With PBEsol on HSE06 geometries, we obtain for a nickel atom occupying an aluminum lattice site (Ni_{Al}) in sapphire (alumina) (charge -2, spin 1/2, about C1 symmetry, nucleus: Al with 6 O at 1.81 to 2.07 Å, 2.76 Å from the atom with the most spin) (remark: the isotropic part lacks core polarization) an isotropic hyperfine parameter a for ²⁷Al of -2.25 MHz and a ²⁷Al anisotropic hyperfine constant b (A∥ = a + 2b) of 0.90 MHz.
Calculations on Si on Al's site next to interstitial N in wurtzite AlN (space group P63mc) (charge +1, spin 1/2, about Cs symmetry, nucleus: Al with 4 N at 1.87 to 1.89 Å, 4.21 Å from the atom with the most spin, mean of 2 alike) with r2SCAN on HSE06 geometries (remark: the isotropic part lacks core polarization) yield an isotropic hyperfine parameter a for ²⁷Al of 4.28 MHz and a ²⁷Al anisotropic hyperfine constant b (A∥ = a + 2b) of 0.57 MHz.